DFT results

RhNi2B (Cmcm) by r²SCAN → maximum ρλ over the transport axes 11.5 ×10⁻¹⁶ Ω m², spin polarization of the current 22 %
Sc3Bi2As (Fddd) by r²SCAN+rVV10 → maximum ρλ over the transport axes 48.3 ×10⁻¹⁶ Ω m²
V2Mo3Cr2 (C2/m) by r²SCAN → maximum ρλ over the transport axes 22.1 ×10⁻¹⁶ Ω m²
Zn2Rh5V (I4/mmm) by r²SCAN → maximum ρλ over the transport axes 13.2 ×10⁻¹⁶ Ω m²
Rh2NbSn (I4/mmm) by r²SCAN → maximum ρλ over the transport axes 19.9 ×10⁻¹⁶ Ω m², spin polarization of the current 25 %
Nb2FeAu (P4/mmm) by r²SCAN → maximum ρλ over the transport axes 14.0 ×10⁻¹⁶ Ω m²
Zn3Rh2Ti4 (C2/m) by r²SCAN → maximum ρλ over the transport axes 35.6 ×10⁻¹⁶ Ω m²
Ca2PtAuAl4 (Amm2) by r²SCAN → maximum ρλ over the transport axes 18.4 ×10⁻¹⁶ Ω m²
LaTi2Ir2 (I4/mmm) by r²SCAN → maximum ρλ over the transport axes 19.0 ×10⁻¹⁶ Ω m²
Co2Ca2SiC (Immm) by r²SCAN → maximum ρλ over the transport axes 346 ×10⁻¹⁶ Ω m²
Ca2PdSb (P21/m) by r²SCAN+rVV10 → maximum ρλ over the transport axes 62.6 ×10⁻¹⁶ Ω m², spin polarization of the current -15 %
Pt4AcCe2 (Immm) by r²SCAN → maximum ρλ over the transport axes 22.1 ×10⁻¹⁶ Ω m²
InAu3 (P63/mmc) by r²SCAN → maximum ρλ over the transport axes 9.58 ×10⁻¹⁶ Ω m²
Ta4Sb (I4/m) by r²SCAN → maximum ρλ over the transport axes 33.9 ×10⁻¹⁶ Ω m²
Y6Ge2TeS3 (C2/m) by r²SCAN → maximum ρλ over the transport axes 39.1 ×10⁻¹⁶ Ω m²
Ca3Ag3Zn2 (Cmcm) by r²SCAN → maximum ρλ over the transport axes 33.6 ×10⁻¹⁶ Ω m²